Computed values

Crystal, Case, Theory, Remark, Result
interstitial oxygen near the interface between amorphous Al2O3 and bixbyite In2O3(001), "a-Al2O3 side, 5.0 Å from interface 1, nearest neighbors 2 Al and 1 O (q = 0), 3 Al (q = -2)", r²SCAN, one site in one model; its depth differs with its charge; the same calculation in HSE06 missed its lab check, (0/-2) charge-transition level measured from the valence-band top of bixbyite In2O3 1.33 eV
(001)-oriented polar orthorhombic Hf0.5Zr0.5O2 (space group Pca2_1) between short-circuited titanium-terminated TiN(111) electrodes, "8 cation planes thick, ordered alloy, rock-salt TiN strained to fit the film, single domain, polarization counted from cubic fluorite, with Al in place of all the outermost cations and 1/2 O removed for each outermost cation at its top interface, polarized away from the top interface", TASK on r2SCAN+rVV10 geometries, the same calculation in HSE06 missed its lab check; the film became distorted at an interface, electron Schottky barrier height with polarization pointing away from the interface 1.72 eV; electron Schottky barrier height with polarization pointing toward the interface 0.53 eV; Φp (P pointing away from the interface) 3.59 eV; Φp (P pointing toward the interface) 4.79 eV